Simulation summary

Formula; Space group; Case; Functional; Result
orthorhombic Hg1 S3 Zn2; I212121; -; Stillinger-Weber (force field); minimum optical phonon frequency ω_min at the Γ point (imaginary modes negative) -203.1 cm⁻¹
Mg4ZnS5; R3m; -; PET-MAD-S 1.6 (machine-learned potential); minimum optical phonon frequency ω_min at the Γ point (imaginary modes negative) 48.04 cm⁻¹
hexagonal Nb1 Se1; P-6m2; in the NbS lattice; r²SCAN; minimum optical phonon frequency ω_min at the Γ point (imaginary modes negative) 317.4 cm⁻¹
3C-SiC; F-43m; +1.5% biaxial strain in the (111) plane; r²SCAN; minimum optical phonon frequency ω_min at the Γ point (imaginary modes negative) 766.4 cm⁻¹
hexagonal Ga1 Pt1 Zr1; P63/mmc; -; r²SCAN; minimum optical phonon frequency ω_min at the Γ point (imaginary modes negative) 50.26 cm⁻¹
HfSTe; P63mc; -; rev-vdW-DF2; minimum optical phonon frequency ω_min at the Γ point (imaginary modes negative) 21.95 cm⁻¹
monoclinic Ga3 In1 P4; Pm; at 3 GPa; HSE06; minimum optical phonon frequency ω_min at the Γ point (imaginary modes negative) 59.70 cm⁻¹
Cs2InScS4; P-3m1; on the lattice of Rb2InScS4; PBEsol; "minimum optical phonon frequency ω_min at the Γ point (imaginary modes negative) 54.60 cm⁻¹; orientationally averaged electronic relative permittivity ε_r,∞ 6.239; long-wavelength refractive index n_∞ averaged over polarisation directions 2.498; refractive index difference n_e − n_o -0.172"